First-principles data

formula	symmetry	system	method	remark	result
CuMnO2	#12	-	r2SCAN+U	-	shear modulus 44 GPa; Young's modulus of elasticity 117 GPa
Nd3WO6(BO3)	#173	-	r²SCAN	-	formation energy from the elements -3.3 eV/atom
SrRh(0001)	#166	-	r²SCAN	-	work function φ 2.6 eV
fcc cobalt(111)	-	-	r²SCAN	on (111)	r²SCAN barrier height ΔE‡ for dissociating adsorbed H2O 0.79 eV; r2SCAN E_act for surface dissociation of H2O (gas-phase initial state) 0.46 eV; dissociative chemisorption energy of H2O with fragments on neighbouring sites at the r²SCAN level -0.84 eV; r2SCAN saddle-point energy for H2O dissociation 0.459 eV
MnV2O4	Fd-3m	-	r²SCAN	-	bulk modulus 177 GPa
Lu17Al6MoO36	#1	-	PBE0	the magnetic order is undecided	magnetic moment 0.1 μB per atom
Ta2Te	#129	-	DFT-LDA	-	mass per unit volume 13.15 g/cm³; energy relative to competing phases -8 meV/atom; DOS at EF 0.80 per eV per atom
AgZn3InS5	#1	interstitial Na	a hydrogen-like model (on r2SCAN's band mass)	a hydrogen-like estimate	defect donor level below the conduction band edge 0.03 eV; deepest defect level measured from the nearest band edge 0.03 eV
BaScF5	#15	-	r²SCAN	-	electronic part of the relative permittivity at the r²SCAN level 2.59
bismuth niobate(010)	#60	-	r2SCAN+rVV10	-	CBM depth below vacuum (semi-local functional) 3.13 eV; ionisation potential from a semi-local functional 5.96 eV
Sr3B2S6	#15	-	G0W0@r2SCAN (with r2SCAN's spin-orbit coupling added)	-	computed Eg^dir (G0W0+SOC) 4.17 eV; computed direct QP gap minus fundamental QP gap (G_0W_0, SOC included) 0.02 eV
Ho6RhSb2	#189	-	r2SCAN+rVV10	4f moments left out	magnetic moment 0.4 μB per atom
YVO4	I41/amd	(100) surface, against: water	band alignment in G0W0 (on r2SCAN's bands)	-	G0W0 driving force for photocatalytic hydrogen evolution at pH 7 0.24 eV; OER overpotential χ(O₂) supplied by the G₀W₀ valence band edge at pH 7 3.74 eV; G0W0 min(HER margin, OER margin) at pH = 7 0.24 eV
AuAl31Bi16Sb16	C2	(101) surface	r2SCAN+rVV10	-	surface energy γ 0.7 J m⁻²
LiBa4CaSi8B4O28	#8	-	PBE0	-	computed direct band gap 2.59 eV; mass per unit volume 3.54 g/cm³; energy relative to competing phases 43 meV/atom
kyawthuite (bismuth antimonate)	#15	-	r2SCAN, an upper bound	-	energy gain from the polar distortion 0.0 meV/atom; polarization switching barrier 0.0 meV/atom
CeCr2Al20	Fd-3m	-	r²SCAN	-	current spin polarization P (majority minus minority) -12 %; smallest principal plasma frequency 2.70 eV; highest Drude plasma frequency along any direction 2.70 eV; bulk resistivity times mean free path, ρ0λ 23.4 10⁻¹⁶ Ω m²; ρλ figure of merit along the optimum axis 23.4 10⁻¹⁶ Ω m²; ρ × λ (worst-case axis) 23.4 10⁻¹⁶ Ω m²
NaSnF5	C2/c	-	HSE	-	computed energy band gap 6.9 eV
β-V2N	P-31m	-	r²SCAN	-	volume 10 A^3/atom
SmPt3S4(211)	#223	-	r²SCAN	on (211), nearest to Pt	dissociative chemisorption energy of CH4 with fragments on neighbouring sites at the r²SCAN level -0.16 eV
TeSe4	Cc	-	r2SCAN+D4	-	volume 33 A^3/atom
Sc3Ir5Si2	P4/mbm	(201) surface	r²SCAN	-	work function φ 3.9 eV
Cr3B2	P4/mbm	(211) surface	r²SCAN	-	surface energy γ 3.0 J m⁻²
chalcopyrite BeSiP2	-	-	r²SCAN	-	formation energy from the elements -0.5 eV/atom
Zr3SiC2	P63/mmc	(20-21) surface	r²SCAN	-	surface energy γ 2.0 J m⁻²
MgB9N	#166	neutral Mg vacancy	r²SCAN	-	neutral vacancy formation energy E_f for the lowest-electronegativity element 2.99 eV; vacancy-induced change in total magnetic moment 0.83 μB
KTh2V3O12	#15	-	r2SCAN+U	-	formation energy from the elements -3.1 eV/atom
Be2GeSiN4	#7	-	the study of doping limits (r2SCAN, against HSE06's band edges)	-	E_pin(p-type) − E_VBM 1.34 eV; n-type dopability limit below the conduction-band minimum (CBM) 2.67 eV
RbCr3O8	#12	-	HSE	-	computed energy band gap 3.2 eV
Zr2RhCu	Fm-3m	-	r²SCAN	-	volume 18 A^3/atom
lanthanum aluminum germanide	#109	-	r²SCAN	-	formation energy from the elements -0.8 eV/atom
Cu3InBi2	#63	-	r2SCAN+rVV10	-	magnetic moment 0.0 μB per atom